{"formula": "HfPV2 (110) surface", "sg": "No. 63", "case": "12.6 Å film", "xc": "DFT-r2SCAN", "nearest-neighbor distance averaged over all atoms [Å]": 2.423, "z_max − z_min of the slab's atomic positions [Å]": 11.37, "shortest interatomic distance d_min [Å]": 2.291}
{"formula": "FO4PW", "sg": "No. 15", "case": "Vac_F^×, 28-atom cell, from the pure elements", "xc": "DFT-PBEsol", "ΔEf [eV]": 1.92}
{"formula": "β-ZrSi", "sg": "Cmcm", "case": "Hf substituting for Zr, 1 in 12", "xc": "N12", "ΔE_sub [eV]": 0.26}
{"formula": "Cu4LaPt", "sg": "No. 187", "case": "Ag_Pt, 1 in 6", "xc": "DFT-HSE06", "ΔE_sub [eV]": 1.71}